Calculated properties

Compound & Space group & Case & Theory & Remark & Result \\
\hline
ordered Sn0.5Si0.5O2 & I-4 & pressurized to 5 GPa & DSH & - & calculated direct band gap 7.344 eV \\
GaAlB2As4 & Pm & - & DD-r2SCANH & - & calculated band gap 1.17 eV \\
RhAg4 & I4/m & - & MS0 & - & volume 16.2 Å³/atom \\
Cd7S3SeTe3 & R3m & - & PET-OMat-S (machine-learned potential) & - & c44 12.70 GPa; polycrystalline Poisson's ratio ν (Hill average) 0.341; aggregate compressional wave velocity VP 3.453 km/s; S-wave velocity of the polycrystalline material 1.698 km/s; θD from the mean sound velocity 181.0 K \\
lanthanum tantalum oxide LaTaO4 & I41/a & +3.6% (001) biaxial strain & DFT (PBEsol) & - & energy relative to the unstrained structure 25.85 meV/atom; mean biaxial stress (tension positive) 7.690 GPa \\
B3PAsSb & P3m1 & -0.75% (0001) biaxial strain & DFT (r2SCAN) & - & volume 14.3 Å³/atom \\
HfFe5 intermetallic & F-43m & [110] axis strained uniaxially by +3.6% & DFT (r2SCAN) & - & magnetic moment per atom 1.96 μB per atom \\
sodium barium strontium antimonide Na2BaSrSb2 & P-4m2 & - & AFQMC & - & atomisation energy per atom 2.822 eV/atom \\
Pt5In & P2/m & - & DFT (PBEsol) & - & volume 15.6 Å³/atom \\
Zr3Pd4BiAs3 & I222 & - & DFT (r2SCAN) & doubtful & directional harmonic mean hole mass ⟨1/mh*⟩⁻¹ 0.344 mₑ \\
double perovskite Sr2AlNbO6 & - & [111] axis strained uniaxially by +3% & DFT (r2SCAN) & - & calculated band gap 3.37 eV \\
InGa5P6 & R3 & - & hybrid DFT (HSE06) & - & unit-cell parameter a 6.763 angstrom; c-axis lattice parameter 19.28 angstrom; theoretical density 4.235 g/cm3; mean NN distance 2.379 angstrom \\